baddeleyite (ZrO2), hafnium–nitrogen defect pair (HfZr–NO), charge +2, spin 1/2, on the O site with 3 Zr at a mean 2.09 Å, about C1 symmetry, nucleus: O with 3 Zr at 2.07 to 2.17 Å, 2.63 Å from the atom with the most spin
functional: r²SCAN on HSE06 geometries
remark: in a test radical the isotropic part was over 25% off the all-electron value
isotropic ¹⁷O hyperfine coupling a: -6.88 MHz
axial ¹⁷O hyperfine coupling b (A∥ = a + 2b): -5.33 MHz